compound	space group	system	functional	mean transverse strain [%]
rutile hafnia	P42/mnm	uniaxial strain ∥ [110]: +1%	PBEsol	-0.133
RuCo2NiSi8	R3m	uniaxial strain ∥ [11-20]: -4.5%	r2SCAN	1.742
AgLi5AlSn	R3m	uniaxial strain ∥ [0001]: -2.4%	PBEsol	0.243
ScInN2	R-3m	+1.6% uniaxial strain along [0001]	PBEsol	-0.313
delta-tungsten mononitride	P-6m2	uniaxial strain ∥ [11-20]: -1.5%	PBE	0.379
TaNbC	P3m1	+1.2% uniaxial strain along [1-100]	PBE	-0.317
Ba2Hf2O5S	I4/mmm	uniaxial strain ∥ [110]: -0.75%	PBE	0.186
Co2NiSi6	P-3m1	-1.2% uniaxial strain along [0001]	PBE	0.313
InAlNSb	P3m1	uniaxial strain ∥ [0001]: -2%	PBE	0.588
Na5LiSe6	P-62m	uniaxial strain ∥ [001]: -1.6%	PBEsol	0.382
Sr2RuSnO6	I4/m	-0.5% uniaxial strain along [001]	PBEsol	0.161
Mn2FeNi	P4/mmm	uniaxial strain ∥ [110]: -1.5%	PBE	0.439
L10 NiFe	P4/mmm	uniaxial strain ∥ [001]: +0.75%	PBE	-0.242
RuCo4Si10	R-3m	uniaxial strain ∥ [0001]: +3%	PBE	-0.940